Computed values

Formula	Symmetry	System	Method	Work function [eV]
ScPd₂AgGa₂(101̄0) surface	P3̄m1	film 7.6 angstroms in thickness	DFT (PBEsol)	4.65
YZn2Sn2	Cmcm	(001) surface, 4.3 Å film	optPBE-vdW	4.40
Mn₅Fe₂Ni₃(110) surface	P4/mmm	film 8.0 angstroms in thickness	DFT (r2SCAN)	4.42
ThCr2Si2-type RbCo₂Se₂(101) surface	-	film 11.0 angstroms in thickness	DFT (PBEsol)	3.71
PuPt(001) surface	Cmcm	film 8.5 angstroms in thickness	DFT (LDA)	3.66
ScNiC2	-	(100) film, about 8 Å thick, with Co for the outermost Ni	HISS	3.53
C54 RuAl₂(010) surface	-	film 10.0 angstroms in thickness	HSE03	4.78
ZrNbSb(100) surface	Pnma	film 7.3 angstroms in thickness	hybrid DFT (HSE06)	2.74
SrZnSn₂(010) surface	P2₁/m	film 6.8 angstroms in thickness	HISS	4.12
ScTiP	P4/nmm	(101) surface, 13.1 Å film	hybrid DFT (HSE06)	3.09
LaCuZnGa₂(100) surface	I4̄m2	film 6.4 angstroms in thickness	DFT (LDA)	3.93
TiPdCuIn(110) surface	F4̄3m	film 8.9 angstroms in thickness	DFT (r2SCAN)	4.36
Pt₂Al₃(112̄0) surface	P3̄m1	film 8.4 angstroms in thickness	DFT (r2SCAN)	4.87
RhPt₂Bi₄	-	slab cut parallel to the (001) plane, about 12 Å thick, orientation given in the ordered crystal's axes, with tin in place of the outermost bismuth	DFT (PBEsol)	4.38
La₂Cu₃Si(101̄0) surface	P6₃/mmc	film 4.8 angstroms in thickness	r2SCAN+rVV10	2.52
NbCu₂(101̄0) surface	P6₃/mmc	film 8.4 angstroms in thickness	r2SCAN+SOC	4.12